First-principles data

## monoclinic germanium dioxide (C2/m)
r2SCAN shifted to the HSE06 gap results
refractive index at 589 nm (along c): 1.86
refractive index at 589 nm (along a): 1.91
refractive index at 589 nm (along b): 1.96
experiment: GeO2 (α-quartz type, P3121): refractive index = 1.735 (along c), refractive index = 1.695 (in the basal plane)

## triclinic C$_{18}$H$_{32}$N$_8$O$_6$PtS$_4$ (P$\bar{1}$)
r2SCAN+rVV10 shifted to the HSE06 gap results
refractive index at 589 nm (at 43° from b): 1.44
refractive index at 589 nm (at 32° from a): 1.79
refractive index at 589 nm (at 37° from c): 2.99

## trigonal SrRhRuO$_6$ (strontium rhodium ruthenium oxide) (P312)
r2SCAN shifted to the HSE06 gap results
refractive index at 589 nm (across c): 1.50
refractive index at 589 nm (along c): 3.58

## monoclinic Li$_2$Cr$_2$O$_7$·2H$_2$O (C2/c)
r2SCAN shifted to the HSE06 gap results
refractive index at 589 nm (at 33° from c): 1.88
refractive index at 589 nm (along b): 1.99
refractive index at 589 nm (at 27° from a): 2.06

## triclinic C$_2$H$_{12}$Cl$_2$N$_8$O$_{10}$Sr (P$\bar{1}$)
r2SCAN+rVV10 shifted to the HSE06 gap results
refractive index at 589 nm (at 31° from b): 1.57
refractive index at 589 nm (at 61° from a): 1.59
refractive index at 589 nm (at 29° from a): 1.64

## C17H14O7 (P-1)
r2SCAN+rVV10 shifted to the HSE06 gap results
refractive index at 589 nm (at 45° from c): 1.52
refractive index at 589 nm (nearly perpendicular to the ac plane): 2.06
refractive index at 589 nm (at 31° from a): 2.52

## orthorhombic Na$_2$SrCl$_4$ (sodium strontium chloride) (Cmcm)
r2SCAN+rVV10 shifted to the HSE06 gap results
refractive index at 589 nm (along a): 1.69
refractive index at 589 nm (along b): 1.67
refractive index at 589 nm (along c): 1.66

## tetragonal zinc thiogallate (P$\bar{4}$2m)
r2SCAN shifted to the HSE06 gap results
refractive index at 589 nm (across c): 2.43
refractive index at 589 nm (along c): 2.45

## orthorhombic RaCaMgP$_2$ (radium calcium magnesium phosphide) (Cmc2$_1$)
r2SCAN+rVV10 shifted to the HSE06 gap results
refractive index at 589 nm (along a): 3.15
refractive index at 589 nm (along b): 3.27
refractive index at 589 nm (along c): 3.18

## YSbO4 (P21/c)
r2SCAN shifted to the HSE06 gap results
refractive index at 589 nm (at 26° from a): 1.94
refractive index at 589 nm (at 35° from c): 1.98
refractive index at 589 nm (along b): 1.99

## rhombohedral strontium hafnium sulfide (R3c)
r2SCAN shifted to the HSE06 gap results
refractive index at 589 nm (across c): 2.96
refractive index at 589 nm (along c): 3.01

## UO2(HSO4)2 (P21/c)
r2SCAN shifted to the HSE06 gap + spin-orbit coupling results
refractive index at 589 nm (nearly perpendicular to the ab plane): 1.60
refractive index at 589 nm (along b): 1.63
refractive index at 589 nm (at 3° from a): 1.66